DFT results

PBEsol predicts that SrPd₃Ge (space group Imma, No. 74) has a volume of 20 Å³/atom.
rVV10 predicts that C₁₂H₁₂Br₂Cl₂AuN₂ (space group P1̄, No. 2) (uniaxial strain ε = +2.4% along [100]) has a volume of 12 Å³/atom.
SevenNet-l3i5 (machine-learned potential) gives Mg3GaSn4 (space group Pmmm) (-1% biaxial strain in the (001) plane) a volume of 24 Å³/atom.
PBEsol predicts that IrRh₆In (space group P4/mmm, No. 123) (uniaxial strain ε = +1.5% along [001]) has a volume of 14 Å³/atom.
r2SCAN predicts that PtIrGeSi (space group Pm, No. 6) (under biaxial strain of -0.75% in the (010) plane) has a volume of 15 Å³/atom.
PET-OMat-S (machine-learned potential) gives ScNi₃Ga₂ (space group P6₃/mmc, No. 194) (uniaxial strain ε = -2% along [0001]) a volume of 14 Å³/atom.
PBE+U gives EuNi₅AsP₂ (space group Cmcm, No. 63) a volume of 14 Å³/atom.
MACE-MPA-0 (machine-learned potential) gives CdSc₄Ir₂ (space group R3̄m, No. 166) a volume of 20 Å³/atom.